Calculated properties

We ran HISS on a neutral In-on-Ga antisite (site 1 of 5) in a sheet of InGa5TeSe5 (36-atom cell) and found that its calculated largest energy gap near the Fermi level is 2.749 eV and its calculated gap between the highest occupied and lowest unoccupied levels is 2.749 eV. When ordered PbS₀.₇₅Se₀.₂₅ (space group #166) is calculated with HSE06, the calculated largest energy gap near the Fermi level is 0.838 eV and the calculated gap between the highest occupied and lowest unoccupied levels is 0.838 eV. When the Sb(Po) defect (site 2 of 2) in Cs₃PoSe (space group #174) (substitution level 1/6) is calculated with r²SCAN+D3(BJ), the calculated largest energy gap near the Fermi level is 0.730 eV and the calculated gap between the highest occupied and lowest unoccupied levels is 0.000 eV. When the neutral V(S) defect (site 1 of 6) in HfSnPtS₆ (hafnium tin platinum sulfide) (space group #156) (36 atoms per supercell) is calculated with HSE06+D3(BJ), the calculated largest energy gap near the Fermi level is 0.797 eV and the calculated gap between the highest occupied and lowest unoccupied levels is 0.797 eV. We ran DD-r²SCANH on Ca2B2SiO7 (space group P-421m) and found that its calculated largest energy gap near the Fermi level is 9.626 eV and its calculated gap between the highest occupied and lowest unoccupied levels is 9.626 eV. We ran r²SCAN on Mn substituting for Cd in chalcopyrite CdSnP2 (space group I-42d) (1 in 8) and found that its calculated largest energy gap near the Fermi level is 0.715 eV and its calculated gap between the highest occupied and lowest unoccupied levels is 0.715 eV. When undoped CdSnP2 (chalcopyrite, I-42d) is measured, the band gap is 1.16 eV. When rhombohedral perovskite KNbO₃ is calculated with PBE0@PBE, the calculated largest energy gap near the Fermi level is 4.842 eV and the calculated gap between the highest occupied and lowest unoccupied levels is 4.842 eV. When the neutral Hg(Se) defect (site 5 of 7) in Cd₅Hg₂Se₇ (cadmium mercury selenide) (space group #1) (28 atoms per supercell) is calculated with SCAN0 (remark: doubtful), the calculated largest energy gap near the Fermi level is 0.954 eV. We ran DD-RSH-CAM on the neutral B(Ga) defect in GaBNP (space group #156) (36 atoms per supercell) and found that its calculated largest energy gap near the Fermi level is 1.289 eV and its calculated gap between the highest occupied and lowest unoccupied levels is 1.289 eV. We ran HSE06 on La substituting for Zr (4-fold site) in Zr3GeO8 (space group I-42m) (1 in 6) and found that its calculated largest energy gap near the Fermi level is 5.062 eV, its calculated gap between the highest occupied and lowest unoccupied levels is 0.000 eV, its cell spin magnetic moment is 1 μB and its maximum spin magnetic moment on a single atom is 0.151 μB. When the Al(Ag) defect in α-AgGaO₂ (space group #166) (substitution level 1/7) is calculated with HSE06, the calculated largest energy gap near the Fermi level is 1.078 eV and the calculated gap between the highest occupied and lowest unoccupied levels is 1.078 eV. As measured, undoped AgGaO2 (α, delafossite, R-3m) has a band gap of 2.38 eV. When the Pb(Ba) defect (12-fold site) in BaHf₂O₅ (barium hafnium oxide) (space group #12) (substitution level 1/6) is calculated with HSE06, the calculated largest energy gap near the Fermi level is 5.253 eV and the calculated gap between the highest occupied and lowest unoccupied levels is 5.253 eV.